Simulation summary

Compound & Symmetry & Method & E_surf [J m⁻²] \\
\hline
TiMoB(150) & Cmcm, orthorhombic & DFT (r2SCAN) & 2.97 \\